According to r²SCAN, Rb<sub>2</sub>NaRhH<sub>6</sub> (space group P-3m1, trigonal) has a one-dimensional rms displacement of Rb atoms at 0 K of 0.057 Å, a one-dimensional rms displacement of Na atoms at 0 K of 0.075 Å, a one-dimensional rms displacement of Rh atoms at 0 K of 0.044 Å and a one-dimensional rms displacement of H atoms at 0 K of 0.147 Å.
According to r2SCAN+rVV10, BaCaMgAsP (space group Cmc2<sub>1</sub>, orthorhombic) has a one-dimensional rms displacement of Ba atoms at 0 K of 0.042 Å, a one-dimensional rms displacement of Ca atoms at 0 K of 0.052 Å, a one-dimensional rms displacement of Mg atoms at 0 K of 0.058 Å, a one-dimensional rms displacement of As atoms at 0 K of 0.043 Å and a one-dimensional rms displacement of P atoms at 0 K of 0.055 Å.
According to r²SCAN, MgAuO2 (space group Cmmm) has a one-dimensional rms displacement of Mg atoms at 0 K of 0.053 Å, a one-dimensional rms displacement of Au atoms at 0 K of 0.029 Å and a one-dimensional rms displacement of O atoms at 0 K of 0.054 Å.
At the r2SCAN+rVV10 level, NH4(HF)3F (space group R3c) shows a one-dimensional rms displacement of N atoms at 0 K of 0.079 Å, a one-dimensional rms displacement of H atoms at 0 K of 0.145 Å and a one-dimensional rms displacement of F atoms at 0 K of 0.091 Å.
According to r2SCAN+rVV10, Ba<sub>3</sub>NbP<sub>3</sub>O (space group Pnma, orthorhombic) has a one-dimensional rms displacement of Ba atoms at 0 K of 0.041 Å, a one-dimensional rms displacement of Nb atoms at 0 K of 0.037 Å, a one-dimensional rms displacement of P atoms at 0 K of 0.056 Å and a one-dimensional rms displacement of O atoms at 0 K of 0.059 Å.
At the r²SCAN level, cubic Laves phase MgCu<sub>2</sub> shows a one-dimensional rms displacement of Mg atoms at 0 K of 0.060 Å and a one-dimensional rms displacement of Cu atoms at 0 K of 0.044 Å.
According to r²SCAN, Cu<sub>2</sub>HfTe<sub>2</sub>Se (space group C2/m, monoclinic) has a one-dimensional rms displacement of Cu atoms at 0 K of 0.050 Å, a one-dimensional rms displacement of Hf atoms at 0 K of 0.033 Å, a one-dimensional rms displacement of Te atoms at 0 K of 0.037 Å and a one-dimensional rms displacement of Se atoms at 0 K of 0.041 Å.
According to r²SCAN, Rb₃MnH₅ (space group I4/mcm) has a one-dimensional rms displacement of Rb atoms at 0 K of 0.058 Å, a one-dimensional rms displacement of Mn atoms at 0 K of 0.058 Å and a one-dimensional rms displacement of H atoms at 0 K of 0.184 Å.
At the r²SCAN level, scheelite-type strontium molybdate (space group I4<sub>1</sub>/a, tetragonal) shows a one-dimensional rms displacement of Sr atoms at 0 K of 0.040 Å, a one-dimensional rms displacement of Mo atoms at 0 K of 0.036 Å and a one-dimensional rms displacement of O atoms at 0 K of 0.062 Å.
According to r²SCAN, cubic neodymium oxide has a one-dimensional rms displacement of Nd atoms at 0 K of 0.031 Å and a one-dimensional rms displacement of O atoms at 0 K of 0.057 Å.
According to r²SCAN, Ba<sub>7</sub>Sc(BO<sub>3</sub>)<sub>6</sub> (space group R-3, rhombohedral) has a one-dimensional rms displacement of Ba atoms at 0 K of 0.040 Å, a one-dimensional rms displacement of Sc atoms at 0 K of 0.043 Å, a one-dimensional rms displacement of B atoms at 0 K of 0.056 Å and a one-dimensional rms displacement of O atoms at 0 K of 0.065 Å.
At the r²SCAN level, Ti<sub>2</sub>ZnN MAX phase shows a one-dimensional rms displacement of Ti atoms at 0 K of 0.038 Å, a one-dimensional rms displacement of Zn atoms at 0 K of 0.049 Å and a one-dimensional rms displacement of N atoms at 0 K of 0.049 Å.
At the r2SCAN+rVV10 level, Ge<sub>2</sub>SiSe<sub>4</sub> (space group P2<sub>1</sub>/c, monoclinic) shows a one-dimensional rms displacement of Ge atoms at 0 K of 0.052 Å, a one-dimensional rms displacement of Si atoms at 0 K of 0.050 Å and a one-dimensional rms displacement of Se atoms at 0 K of 0.048 Å.
According to r2SCAN+U+rVV10, CsTi<sub>2</sub>Cl<sub>7</sub> (space group P2/c, monoclinic) has a one-dimensional rms displacement of Cs atoms at 0 K of 0.051 Å, a one-dimensional rms displacement of Ti atoms at 0 K of 0.048 Å and a one-dimensional rms displacement of Cl atoms at 0 K of 0.061 Å.
At the r²SCAN level, TlZn(SO<sub>4</sub>)Cl (space group P2<sub>1</sub>/c, monoclinic) shows a one-dimensional rms displacement of Tl atoms at 0 K of 0.050 Å, a one-dimensional rms displacement of Zn atoms at 0 K of 0.050 Å, a one-dimensional rms displacement of S atoms at 0 K of 0.048 Å, a one-dimensional rms displacement of Cl atoms at 0 K of 0.067 Å and a one-dimensional rms displacement of O atoms at 0 K of 0.072 Å.
According to r2SCAN+U, CuZnCoF<sub>6</sub> (space group C2/c, monoclinic) has a one-dimensional rms displacement of Cu atoms at 0 K of 0.042 Å, a one-dimensional rms displacement of Zn atoms at 0 K of 0.044 Å, a one-dimensional rms displacement of Co atoms at 0 K of 0.043 Å and a one-dimensional rms displacement of F atoms at 0 K of 0.062 Å.